Formula	Case	Theory	Remark	ν̃_harm [1/cm]
a-SiO2 (4.1 OH/nm²)	band of the Si-O stretch of OH bonded to Hf and Si (one mode per cell) at the reacting site before the step O-H* + O-HfBr3* → (O)2HfBr2* + HBr (earlier: HfBr4 binds at O-H and loses Br as HBr), cell area 1.5 nm²	PBEsol	such values missed their lab check in r2SCAN+rVV10; one small patch, and a learned potential made the glass	817